Calculated properties

gaseous TiI2, name: titanium diiodide by B2GP-PLYP-D3(BJ)//ωB97X-D3(BJ) (remark: not checked against measurements; probably a little low, as the bonds to iodine come out too short) => vertical electron affinity 1.38 eV
gaseous LaF3, name: lanthanum trifluoride by CCSD(T)//ωB97X-D3(BJ) (remark: not checked against measurements) => vertical electron affinity 0.76 eV, adiabatic electron affinity 0.86 eV, anion vertical detachment energy 1.06 eV
gaseous NbI4, name: niobium tetraiodide by PBE0-D3(BJ)//ωB97X-D3(BJ) (remark: not checked against measurements; probably a little low, as the bonds to iodine come out too short) => vertical electron affinity 2.61 eV, anion vertical detachment energy 3.00 eV
gaseous TiCl3(NH3), name: amminetrichlorotitanium by CCSD(T)//ωB97X-D3(BJ) (remark: not checked against measurements) => vertical electron affinity 0.78 eV, adiabatic electron affinity 1.32 eV, anion vertical detachment energy 1.92 eV
gaseous CrS3, name: chromium trisulfide by CCSD(T)//ωB97X-D3(BJ) (remark: not checked against measurements; not a one-electron transition, so may not be a spectrum's first strong band) => vertical electron affinity 3.57 eV, anion vertical detachment energy 3.72 eV
gaseous Co(NH2)2, name: diamidocobalt by r²SCAN-D4//ωB97X-D3(BJ) (remark: not checked against measurements; not a one-electron transition, so may not be a spectrum's first strong band) => vertical electron affinity 0.92 eV
gaseous Co(CO), name: carbonylcobalt by ωB97M-V//ωB97X-D3(BJ) (remark: not checked against measurements; spin-contaminated) => vertical electron affinity 0.57 eV, anion vertical detachment energy 0.64 eV
gaseous TeHI, name: hydridoiodotellurium by ωB97M-V//ωB97X-D3(BJ) (remark: not checked against measurements; probably a little low, as the bonds to iodine come out too short) => vertical electron affinity 0.88 eV, anion vertical detachment energy 2.63 eV
gaseous CrOCl4, name: tetrachlorooxochromium by r²SCAN-D4//ωB97X-D3(BJ) (remark: not checked against measurements; the double hybrid and the other functionals disagree; not a one-electron transition, so may not be a spectrum's first strong band) => vertical electron affinity 3.99 eV
gaseous AlF2Cl, name: chlorodifluoroaluminium by ωB97M-V//ωB97X-D3(BJ) (remark: not checked against measurements) => vertical electron affinity 0.10 eV, adiabatic electron affinity 0.98 eV, anion vertical detachment energy 2.20 eV
gaseous AlF2Br, name: bromodifluoroaluminium by r²SCAN-D4//ωB97X-D3(BJ) (remark: not checked against measurements) => vertical electron affinity 0.28 eV, adiabatic electron affinity 1.30 eV, anion vertical detachment energy 2.49 eV
gaseous AuF, name: gold monofluoride by PBE0-D3(BJ)//ωB97X-D3(BJ) (remark: not checked against measurements) => vertical electron affinity 2.09 eV, adiabatic electron affinity 2.18 eV, anion vertical detachment energy 2.42 eV